Computed values

We ran r2SCAN+rVV10 on rescaled r2SCAN geometries on F migration by the interstitial mechanism in MoC (space group P-6m2) (on the way F takes a site of C and pushes that atom out) (remark: not checked against measurements) and found that its migration energy for three-dimensional diffusion excluding zero-point energy is 2.72 eV and its 3D diffusion barrier with r2SCAN zero-point correction is 2.68 eV.